DD-r²SCAN run on 3C-SiC (F-43m), B on Si's site next to C on Si's site, in its lowest form at each charge (remark: not checked against measurements) finished: lowest principal value of the elastic dipole (positive if it expands the crystal) (charge 0) = -23.9 eV, middle principal value of the elastic dipole (positive if it expands the crystal) (charge 0) = -23.1 eV, highest principal value of the elastic dipole (positive if it expands the crystal) (charge 0) = -11.0 eV
DFT-HSE06 run on wurtzite ZnO, sulfur–vacancy complex (S_O–V_O), Q = +1, S = 1/2, point group ~Cs (remark: this charge is never the stable one) finished: net spin on all the O atoms = 0.30 electrons, net spin on all the S atoms = 0.05 electrons, net spin on all the Zn atoms = 0.66 electrons
RPBE run on 5-atom copper nucleus on the clean IrO2(110) surface, no reaction with the surface (remark: the same calculation in r2SCAN+rVV10 missed its lab check; may include a change of the surface itself; the thin slab distorts) finished: energy of the heaped or upright form less the flat-lying form = -0.52 eV
transition-state theory on HSE06-D3(BJ)//r²SCAN+rVV10 with a ωB97M-V cluster correction run on (101) face of α-cristobalite (SiO2) bearing 4.9 single silanols (≡Si–OH) per square nanometre, reaction O-SiH2(NHtBu)* + NH3 → O-SiH(NH2)(NHtBu)* + H2 (co-reactant's ligand exchange; following O-H* + SiH2(NHtBu)2 → O-SiH2(NHtBu)* + tBuNH2; the grafted Si is bonded to one O of the surface), 1.63 nm² supercell (remark: r2SCAN+rVV10 missed its lab check on barriers; a higher saddle may lie on the way) finished: log10 of the rate constant of crossing the barrier in s⁻¹ (from the adsorbed state, 300 °C) = -4.0, log10 of the rate constant of crossing the barrier in s⁻¹ (from the adsorbed state, 400 °C) = -1.8
LC-ωPBE-D3(BJ)/SMD//B3LYP-D4 run on the aqueous oxidation of the Ge-Ge bond of GeH(OH)2-GeH3 (a cluster model of germanium) by H2O2 with HF, 3 further explicit waters, etchant at 1 mol/L, its parts already together, multistep oxidation (remark: this method missed its lab check; ωB97M-V's barriers for Ge and SiGe are far above those from measured etch rates) finished: Gibbs energy barrier at 25 °C (largest rise from the reactants or any minimum reached first) = 146.6 kJ/mol, log10 of the Eyring rate per bond in s⁻¹ (25 °C, 1 mol/L of preassociated etchant) = -12.9
DFT-PBEsol run on Mo (Im-3m, cubic), foreign Au atom on the (110) crystal face, unreconstructed vicinal (5 4 -1) surface, steps along [1-11], terrace width 11.5 Å, one Au per 8.1 Å of step length, Au substituting for a surface-layer Mo atom in the middle of the terrace finished: height above the unrelaxed terrace = 0.15 Å, shortest Au-Mo distance = 2.81 Å
r²SCAN+rVV10 on rescaled rev-vdW-DF2 geometries run on Nb-substituted tetragonal MoSi2(110) (one Mo site, 4.6 Å below the Mo/Si-terminated surface) (remark: the same calculation in rev-vdW-DF2 missed its lab check on pure metals) finished: substitution energy (Nb taken from solid Nb, Mo returned to solid Mo) = 0.24 eV
a mean-field microkinetic model on rev-vdW-DF2 (worse than guessing on published processes) run on thermal ALD of Cu on Cu(111) from Cu(hfac)(cod), then O3, then H2, doses: 10 Pa for 2 s then 100 Pa for 10 s then 100 Pa for 10 s, with 5 s purges, cod: 1,5-cyclooctadiene, hfac: hexafluoroacetylacetonate (remark: this model missed its lab check; the precursor already loosens a ligand as it lands; the model has no sink for the precursor's carbon, so any that stays limits growth; saturation is unsure, as dense layers rebuild the surface; self-limited growth, with solid C favoured) finished: net Cu growth per cycle (200 °C) = 2.6 atoms/nm², net Cu growth per cycle (300 °C) = 5.1 atoms/nm²
r²SCAN+rVV10 run on (01-12) facet of InF3, reaction In* + 3 F* + 2 CH3SH(g) → In vacancy + InF(SCH3)2(g) + 2 HF(g) at a top In atom (originally bonded to 6 F), 1.17 nm² surface cell (remark: this method missed its lab check on which materials etch) finished: overall reaction energy per atom removed = 4.23 eV
rev-vdW-DF2 run on clean β-Ga2O3(010) slab, ordered monolayer of the carboxylic acid C11H5F17O2 (R-COOH → RCOO* + H*, R = 1H,1H,2H,2H-perfluorodecyl, H* on a surface anion) (remark: not checked against measurements; the uncoated surface has a lower, rebuilt form; a small difference, which magnifies errors) finished: reaction energy per added molecule (on going from 1.46 to 2.91 per nm², negative if favourable) = -2.6 eV
r²SCAN+rVV10 run on WCl5/Ge(100)-(2×1) with OH and H on opposite ends of each dimer and every OH on the same side of the row, molecularly adsorbed at 0.78 per nm² (remark: a bond of the surface opens) finished: deformation energy of the surface = 2.69 eV, deformation energy of the adsorbate = 1.59 eV, interaction energy of the deformed adsorbate and surface = -6.51 eV, nonlocal dispersion term of the adsorption energy = -0.56 eV, zero-point energy change on adsorption = 0.02 eV, highest harmonic wavenumber of the adsorbate = 386 cm-1
PBEsol ΔSCF on r²SCAN+rVV10 geometries run on amorphous Si3N4 (NH2: 4.3 nm⁻², NH: 4.3 nm⁻²), C atom (bonded to 3 H and N; C-N 1.48 Å; one of 7 alike) of intact adsorbed Hf(NMe2)4, surface coverage 0.86 nm⁻² (remark: not checked against measurements; one small patch, and a learned potential made the glass; the surface is metastable, as it has a lower form; a bond of the surface opens) finished: core-level C 1s binding-energy shift (relative to C bonded to 3 H and N in gaseous Hf(NMe2)4, a mean over 8 such atoms) = -1.14 eV
PBEsol ΔSCF on r²SCAN geometries run on Hf0.5Zr0.5O2 (orthorhombic) between TiN(111) contacts, Ti atom (bonded to 2 O at 1.97 to 2.16 Å, 2 N at 1.99 to 2.05 Å and 1 F at 2.22 Å; bonded to the added F; in the electrode's outer plane that the polarization points towards) at F on O's site (1.1 Å outside the electrode's outer plane that the polarization points towards) in a stack (remark: atoms' shifts narrowly missed their lab check; one small model of the interface; includes a wider rearrangement of the stack; atoms move off their sites; the stack's own moments are left out) finished: core-level Ti 2p binding-energy shift (relative to the same atom without the defect) = -0.39 eV, initial-state part of the Ti 2p shift (relative to the same atom without the defect) = -0.42 eV, final-state (screening) part of the Ti 2p shift (relative to the same atom without the defect) = 0.03 eV
DFT-r2SCAN run on O dangling bond (backed by one Si) with added OH near the interface of SiO2 on Si0.75Ge0.25(001) strained to Si, 5.4 Å into the a-SiO2 from interface 1 (remark: one site in one model; the site was built around H, so may be tight; a lower structure may be missing; not checked against measurements) finished: passivation reaction energy (negative if exothermic) exchanging atoms with O2 molecules and H2 molecules (Fermi level at mid-gap of Si0.75Ge0.25) = -0.75 eV, passivation reaction energy (negative if exothermic) from H2O, releasing 1/2 H2 (Fermi level at mid-gap of Si0.75Ge0.25) = 1.73 eV
DFT-r2SCAN run on amorphous Ga-Zn oxide (Ga:Zn = 5:1), O atom (bonded to 2 Ga and 1 Zn; 2.53 Å from the defect) at an O vacancy holding two H (charge 0; as two H on metals; the missing O was bonded to 2 Ga and 1 Zn; nearest metals Ga at 1.7 Å, Ga at 1.9 Å, Zn at 2.0 Å, Ga at 3.0 Å and Ga at 3.2 Å) (remark: such values missed their lab check; a learned potential made the glass) finished: quadrupole coupling C_Q of ¹⁷O = -2.17 MHz, field-gradient asymmetry η = 0.80
ωB97M-V/SMD//B3LYP-D4 run on aqueous Si-O scission with HF as the etching species (Si(OH)3-OSi(OH)3 cluster for SiO2), 1 M etchant, 2 more waters treated explicitly, associative channel (remark: this method missed its lab check; in ωB97M-V/SMD it lies below a neighboring minimum, so is no barrier from that side) finished: Gibbs energy of the second transition state relative to the separated reactants (H transfer, 25 °C) = 38.2 kJ/mol
HSE06 on r²SCAN geometries run on amorphous In-Ga-Zn oxide (In:Ga:Zn = 3:2:1), O atom (bonded to 2 In, 1 Ga and 1 Zn; to 2 In and 1 Ga without the defect; 3.45 Å from the defect) at an O vacancy holding two H (charge 0; as two H on metals; the missing O was bonded to 2 In, 1 Ga and 1 Zn; nearest metals Zn at 1.7 Å, Ga at 2.0 Å, In at 2.8 Å, In at 2.8 Å and In at 3.2 Å) (remark: such values missed their lab check; a learned potential made the glass; includes a lasting rearrangement of the glass) finished: quadrupole coupling C_Q of ¹⁷O = 3.15 MHz
DFT-r2SCAN run on amorphous In-Ga-Zn-O (In:Ga:Zn = 2:3:1), Ga atom (bonded to 4 O; 3.22 Å from the defect) at an O vacancy holding one H (charge +1; as H on metal; the missing O was bonded to 2 Ga and 1 Zn; nearest metals Ga at 1.7 Å, Zn at 2.2 Å, Ga at 2.2 Å, Zn at 2.8 Å and Ga at 3.2 Å) (remark: not checked against measurements; a learned potential made the glass; includes a lasting rearrangement of the glass; without the cell's charged background, about 0.2 eV higher per unit of positive charge; with the core hole its sign may differ) finished: initial-state Ga 1s binding-energy shift (relative to its element's mean in the defect-free film) = 0.45 eV, initial-state Ga 1s binding-energy shift (relative to the same atom without the defect) = 0.19 eV
DFT-r2SCAN run on Bi atom dissolved interstitially in amorphous Ru80P20, seeded in the largest open-volume sites and relaxed, site-averaged (remark: a learned potential made the glass) finished: Bader charge of Bi (at rest) = 0.48 e, Bader volume of Bi (at rest) = 18.5 Å³, magnetic moment of Bi (at rest) = 0 μB, distance from Bi to its nearest atom (at rest) = 2.62 Å
PBEsol on rescaled r²SCAN geometries run on TiAl3 (I4/mmm, tetragonal), V_Ti–He complex, He adjacent to 12 Al, incl. Ti vacancy formation, μ_He from He(g), μ_Ti from pure Ti (remark: not checked against measurements) finished: solution energy (without zero-point energy) = 3.41 eV, solution energy (with zero-point energy from r2SCAN) = 3.49 eV
optB88-vdW//rev-vdW-DF2 run on CpH adsorbed on Ir(100) (remark: the same calculation in rev-vdW-DF2 missed its lab check) finished: adsorption energy (negative if bound) = -2.91 eV, formation energy (against CH4(g) and H2(g)) = 3.06 eV
HSE06 ΔSCF on r²SCAN+rVV10 geometries run on monoclinic HfO2(001) after amination, with bridge-bonded NH2 at 3.8 nm⁻² and bridge-bonded OH at 3.8 nm⁻², C atom (in C8H25HfN4; bonded to 3 H and N; one of 8 alike) of reacted Hf(NMe2)4 (turned into C8H25HfN4 (with H from the slab, on N and O)), surface coverage 0.95 nm⁻² (remark: its lab check passed, but had no case like this; the surface is metastable, as it has a lower form; other products may be lower) finished: core-level C 1s binding energy (from the vacuum level of the adsorbate-free surface, calibrated to one measured line) = 289.62 eV
B3LYP-D4/C-PCM run on third intermediate in the aqueous cleavage of the Si-O bond of SiF3-OSi(OH)3 (a cluster model of SiO2) by acid hydrolysis with H3O⁺, 4 further explicit waters, etchant at 1 mol/L, associative path; at this point: adduct finished: Si-O distance (bond to the leaving group) = 2.053 Å
r²SCAN on r²SCAN+rVV10 geometries run on bare (001) surface of C54-TiSi2, surface Si atom (bonded to 2 Si and 4 Ti, and to Se of the adsorbate; level with the adsorbate-free surface's top heavy atom) beside reacted H2Se (split into HSe (on Si and Ti) and H (on Si and Ti)), surface coverage 0.64 nm⁻² (remark: the thin slab distorts; the surface is metastable, as it has a lower form; other products may be lower) finished: Bader charge of Si (ground state) = -0.22 e, Bader charge of Si (with the core hole, counting its charge) = -0.80 e
DFT-r2SCAN run on a-In-Ga-O (cation ratio In:Ga = 1:2), O atom (bonded to 1 In and 2 Ga at 1.83 to 2.07 Å), pristine, quenched model 4 (remark: such values missed their lab check; a learned potential made the glass) finished: quadrupole coupling C_Q of ¹⁷O = 5.43 MHz, field-gradient asymmetry η = 0.34
DFT-HSE06 run on oxygen-vacancy–nitrogen complex near the interface of an amorphous HfO2 film on amorphous In2O3, 6.5 Å into the a-In2O3 from interface 1 (remark: one site in one model; one charge is only metastable; the glass itself may hold the carrier; the defect moves or rebonds away from this site; includes a wider rearrangement of the stack; an unsure charge correction; its depth differs with its charge; this method missed its lab check) finished: transition level above valence band of amorphous In2O3 (+5/+4) = 2.60 eV
DFT-PBEsol run on a single Cu adatom on Al(111) with W in a quarter of its top layer (remark: not checked against measurements; the adatom is metastable, as it's lower once it enters or rearranges the surface; the added element's arrangement is assumed) finished: hopping diffusion barrier in the easiest direction = 0.388 eV
HISS run on O interstitial at SiO2/4H-SiC interfaces on the two polar faces, 2.2 Å into the 4H-SiC from interface 2, the C face, (000-1), of 4H-SiC against SiO2, bonded to 3 Si at charge +2, bonded to 1 C + 2 Si at charge -2 (remark: one site in one model; includes a wider rearrangement of the stack; involves a charge that breaks a bond of the interface's own; the defect moves or rebonds away from this site; its depth differs with its charge; the same calculation in HSE06 missed its lab check) finished: transition level above valence band of 4H-SiC (+2/+1) = 1.08 eV, transition level above valence band of 4H-SiC (+1/0) = 2.02 eV
DFT-HSE06 run on wurtzite AlN (P63mc), Hf on Al's site next to interstitial H, charge -1, spin 1/2, about C1 symmetry, nucleus: Al with 4 N at 1.87 to 1.90 Å, 5.38 Å from the atom with the most spin (remark: the isotropic part lacks core polarization) finished: principal ²⁷Al hyperfine value (smallest in size) = 30.0 MHz, principal ²⁷Al hyperfine value (middle in size) = 30.1 MHz, principal ²⁷Al hyperfine value (largest in size) = 33.8 MHz
r²SCAN+rVV10 run on antiparallel CdCl2 (top)/HfSe2 (bottom) bilayer during a lateral shift from AbC AcB to AbC BaC stacking, stacking sequence read from the bottom up, capital letters denote anions, lattice-matched by strain (remark: not checked against measurements) finished: lattice constant = 3.769 Å, biaxial strain of the HfSe2 layer = 0.54 %, biaxial strain of the CdCl2 layer = -1.15 %, change in the electrostatic potential step (vacuum above minus below) = -14.0 mV, switchable 2D polarization (half the magnitude of the change in the vertical dipole per area) = 0.062 pC/m, interlayer binding energy (in AbC AcB stacking) = 13.84 meV/Å²
RPBE//r²SCAN+rVV10 run on bare Cu2O(111), reaction InMe3 → InMe2* + Me* (dissociative adsorption), 1.24 nm² supercell (remark: r2SCAN+rVV10 missed its lab check on barriers; a lower path may exist; a more strongly bound state lies off this path; the gas binds more strongly elsewhere, from where a barrier would be higher; the reference surface relaxed to a lower form; the surface rearranged as it relaxed) finished: activation barrier (from the adsorbed state) = 0.19 eV
rev-vdW-DF2//r²SCAN+rVV10 run on initially bare Ru(10-10), after adsorbing 8.7 I per nm², removal of one surface atom as RuI(g), 0.92 nm² cell (remark: not checked against measurements; an upper bound; its electronic state is in doubt; r2SCAN+rVV10's magnetism here may be an artefact) finished: removal energy (at the easiest site found, with any ligands taken from the surface) = 7.26 eV